We ran RPBE on rescaled rev-vdW-DF2 geometries on the Mo(111) slab with a single Zr-for-Mo substitution at 2.5 Å depth (remark: the same calculation in rev-vdW-DF2 missed its lab check on pure metals) and found that its substitution energy (Zr taken from solid Zr, Mo returned to solid Mo) is 0.26 eV and its segregation energy (from the like site 5.2 Å deep, negative if this site is favored) is 0.13 eV.

When a surface Si atom (bonded to 3 Co and Si, and to Br and Ti of the adsorbate; level with the adsorbate-free surface's top heavy atom) beside reacted TiBr4 (split into Br3Ti (on Co and Si) and Br (on Co and Si)) on CoSi2(111) without adsorbates, its outer trilayer consisting of one Co plane between two Si planes (at a coverage of 0.91/nm²) is calculated with r2SCAN on r2SCAN+rVV10 geometries (remark: other products may be lower), the Bader charge of Si (ground state) is 0.69 e and the Bader charge of Si (with the core hole, counting its charge) is -0.24 e.

When the reaction Al(N(CH3)2)2* → Al(N(CH3)2)* + N(CH3)2* on Al/Cu-terminated θ-CuAl2(101) is calculated with RPBE//rev-vdW-DF2 (remark: the surface itself rearranges), the activation barrier from the adsorbed reactant is 0.21 eV.

We ran DFT-HSE06 on the Zr_Al–Zr_Al center in aluminium nitride (charge -1, spin 1/2, about Cs symmetry, nucleus: Zr with 5 N at 2.10 to 2.79 Å, part of the defect, 2.79 Å from the atom with the most spin) (remark: hardly checked against measurements for such a metal; much of the isotropic part may be the PAW potential's error; the isotropic part is numerically unsure by about 3 MHz; the orbital term is left out, and may be large; the isotropic part lacks core polarization) and found that its principal ⁹¹Zr hyperfine value (smallest in size) is -6.05 MHz, its principal ⁹¹Zr hyperfine value (middle in size) is 6.94 MHz and its principal ⁹¹Zr hyperfine value (largest in size) is -42.0 MHz.

When Ar_i in cubic strontium titanium oxide (Δμi = 0 for all elements, relative to the elemental phases) is calculated with DFT-HSE06 (remark: a lower state may be missing; not checked against measurements), the formation energy with Fermi level in mid gap is 6.62 eV, the most stable charge with Fermi level in mid gap is 2 e and the formation energy with Fermi level at valence band top (charge +2) is 3.29 eV.

We ran DFT (LDA) on NaCl-type AlN with 4.17% Be and 4.17% Ge substitution on the cation sublattice (zero pressure, one Al44Be2Ge2N48 SQS) (remark: the same calculation in r2SCAN+rVV10 missed its lab check) and found that its energy relative to the wurtzite phase is 253.9 meV per formula unit.

We ran DFT-r2SCAN on an O atom (bonded to 2 Ga and 1 Zn; 2.72 Å from the defect) at an O vacancy holding two H (charge +2; as one H on metal and a hydroxyl; the missing O was bonded to 2 Ga and 1 Zn; nearest metals Ga at 1.8 Å, Ga at 1.9 Å, Zn at 3.2 Å, Ga at 3.4 Å and Ga at 3.5 Å) in gallium zinc oxide (amorphous, 2 Ga per 1 Zn) (remark: not checked against measurements; a learned potential made the glass; without the cell's charged background, about 0.2 eV higher per unit of positive charge; with the core hole its sign may differ) and found that its initial-state O 1s binding-energy shift (relative to its element's mean in the defect-free film) is 0.01 eV and its initial-state O 1s binding-energy shift (relative to the same atom without the defect) is 0.14 eV.

We ran HSE06 ΔSCF on r2SCAN+rVV10 geometries on a C atom (in a molecule with no bond to the surface; bonded to 3 H and C; one of 3 alike) of intact adsorbed (3-aminopropyl)triethoxysilane on hydroxylated α-Al2O3 (0001) facet with bridge-bonded OH at a surface concentration of 15.3/nm² (at a coverage of 0.73/nm²) (remark: not checked against measurements) and found that its core-level C 1s binding-energy shift (relative to C bonded to 3 H and C in gaseous APTES) is -0.25 eV.

We ran DFT-r2SCAN on the H_i–O_As center in aluminium arsenide (charge +2, Cs symmetry, local vibrational mode: the 7th highest of 7, in a phonon gap) (remark: its lab check passed, but had no case like this) and found that its isotope shift of the harmonic wavenumber (¹⁸O in place of ¹⁶O at the defect's O) is -1.7 cm-1.

When the reaction Fe* + 2 HCl(g) + 2 N2H4(g) → FeCl2(N2H4)2(g) + H2(g) at the added Fe atom (originally bonded to 4 Fe) on adatom on Fe(110) (surface unit cell of 1.44 nm²) is calculated with rev-vdW-DF2//r2SCAN+rVV10 (remark: not checked against measurements), the overall reaction energy per atom removed is -2.09 eV.

When Ge on Si's site next to Mg on Si's site in beta-Si3N4 in P63/m (charge -1, Cs symmetry) is calculated with DFT-r2SCAN, the mean distance from Mg to 4 N neighbours (for the defect's Mg) is 1.936 Å and the net spin moment is 1 μB.

We ran PBEsol on HSE06 geometries on Ni on Si's site in Si2N2O in Cmc21 (charge -2, spin 1, about C1 symmetry, nucleus: N with 2 Si at 1.64 to 1.65 Å and 1 Ni at 1.93 Å, 1.93 Å from the atom with the most spin) (remark: the sign means little, as η is near 1) and found that its quadrupole coupling eQVzz/h of ¹⁴N is 0.80 MHz.

We ran LAK on r2SCAN geometries on an O atom (bonded to 4 In; 2.63 Å from the defect) at an O vacancy holding two H (charge +2; as one H on metal and a hydroxyl; the missing O was bonded to 3 In; nearest metals In at 1.9 Å, In at 2.2 Å, In at 2.7 Å, In at 3.1 Å and In at 3.3 Å) in indium zinc oxide (amorphous, 5 In per 1 Zn) (remark: such values missed their lab check; a learned potential made the glass) and found that its quadrupole coupling C_Q of ¹⁷O is 1.67 MHz.

We ran DFT-r2SCAN on platinum dialuminide in Fm-3m, No. 225 (CaF2-type, under uniaxial tensile stress along [211]) (remark: past the first instability in r2SCAN) and found that its strain energy (at 7.5% tensile strain) is 33.4 meV/atom, its strain energy (at 8.1% tensile strain) is 38.3 meV/atom, its strain energy (at 8.8% tensile strain) is 43.2 meV/atom and its strain energy (at 10% tensile strain) is 48.3 meV/atom.

We ran DFT-r2SCAN on an O atom (bonded to 2 In and 2 Zn; 3.45 Å from the defect) at an O vacancy with one H 3.8 Å away (charge -1; as H on metal; the missing O was bonded to 1 Ga and 2 Zn; the metals nearest to the vacant site are In at 1.6 Å, In at 1.8 Å, Zn at 1.9 Å, Zn at 3.5 Å and In at 3.6 Å) in amorphous In-Ga-Zn oxide (In:Ga:Zn = 5:1:3) (remark: not checked against measurements; a learned potential made the glass; it may ionize in a larger cell; metals trap two of the electrons, and in HSE06 such forms are almost never as stable as charge +1; without the cell's charged background, about 0.2 eV higher per unit of positive charge; with the core hole its sign may differ) and found that its initial-state O 1s binding-energy shift (relative to its element's mean in the defect-free film) is -0.38 eV and its initial-state O 1s binding-energy shift (relative to the same atom without the defect) is -0.73 eV.

When the F_O–F_O center in rutile titanium(IV) oxide (charge 0, spin 1, about C2 symmetry, nucleus: Ti with 6 O at 1.91 to 2.00 Å, 3.56 Å from the atom with the most spin, mean of 2 alike) is calculated with DFT-HSE06 (remark: hardly checked against measurements for such a metal; the orbital term is left out, and may be large), the axial ⁴⁷Ti hyperfine coupling b (A∥ = a + 2b) is -0.20 MHz.

When the gas-phase dissociative ionization e⁻ + SePhCl → SeCl + Ph⁺ + 2 e⁻ is calculated with r2SCAN-D4//ωB97X-D3(BJ) (remark: not checked against measurements), the thermochemical threshold energy at 0 K is 11.15 eV.

When in-diffusion of H at Mo/Si-terminated tetragonal MoSi2(110) (5 H adatoms per cell (9.3 per nm²), the least tightly bound one going from its lowest-energy adsorbed state to its lowest-energy absorbed state up to 2.15 Å deep, the rest staying on the surface) is calculated with rev-vdW-DF2 (remark: not checked against measurements; metastable, as a structure with two adatoms bonded lies lower), the overall barrier (without zero-point energy) is 1.29 eV, the zero-point correction to the barrier is -0.02 eV and the rate prefactor (300 °C) is 9.1e+12 s⁻¹.

When a Ga atom (bonded to 5 O; 3.93 Å from the defect) at an O vacancy (charge +2; the missing O was bonded to 3 Ga; nearest metals Ga at 1.8 Å, Ga at 2.4 Å, Ga at 2.6 Å, Ga at 2.9 Å and Ga at 3.3 Å) in gallium zinc oxide (amorphous, 5 Ga per 1 Zn) is calculated with LAK on r2SCAN geometries (remark: such values missed their lab check; a learned potential made the glass; includes a lasting rearrangement of the glass), the quadrupole coupling C_Q of ⁷¹Ga is -28.0 MHz.

We ran r2SCAN+rVV10 on substrate-free 1L 2H-MoSe2 containing an intralayer Mn interstitial (remark: the same atoms are lower as another defect; not checked against measurements) and found that its binding energy of the free neutral atom to the sheet (positive if bound) is 0.42 eV.

We ran ωB97M-V//ωB97X-D3(BJ) on an intermediate of the gas-phase ligand exchange Sc(Me-amd)Cp2 + AlH3 → ScH(Me-amd)Cp + AlH2Cp (singlet, with both the old and the new bonds; Me-amd: N,N'-dimethylacetamidinate) (remark: not checked against measurements) and found that its enthalpy at 298 K relative to the separated reactants is -47.0 kJ/mol.

When the V_O–Ar complex in iridium(IV) oxide in P42/mnm, No. 136 (Ar coordinated by 3 Ir and 6 O) is calculated with r2SCAN+rVV10 on rescaled r2SCAN geometries (remark: not checked against measurements), the binding energy of interstitial Ar to the vacancy (positive if they attract, without zero-point energy) is 4.19 eV and the binding energy of interstitial Ar to the vacancy (positive if they attract, with zero-point energy from r2SCAN) is 4.20 eV.

We ran r2SCAN+rVV10 on the reaction O-InMe2* + O3 → O-InMe(OOOMe)* (oxidant's insertion; following O-H* + InMe3 → O-InMe2* + CH4; the grafted In is bonded to one O and one OH of the surface) on hydroxylated bixbyite In2O3(111) with 3.4×10¹⁴ cm⁻² bridging OH groups (surface cell area 1.78 nm²) (remark: the saddle may be that of another motion) and found that its Bader charge of the reacting In atom at the transition state is 1.65 e and its Bader charge of the reacting C atom at the transition state is -0.11 e.

When a bilayer of SnSSe (Se-Sn-S from the bottom) on GaSe in AbbA BcA stacking (sites lettered from the bottom, anions in capitals, strained to a common lattice) is calculated with rev-vdW-DF2 (remark: not checked against measurements), the electrostatic potential step (vacuum above minus below) is -427.7 mV, the interlayer shear mode of rigid layers is 14.4 cm-1 and the interlayer breathing mode of rigid layers is 27.4 cm-1.